Calculated properties

We ran PET-OMat-S (machine-learned potential) on orthorhombic Ti₄CuAg₅ intermetallic (space group No. 38) and found that its highest Gamma-point phonon wavenumber of the calculated cell is 219.4 cm^-1.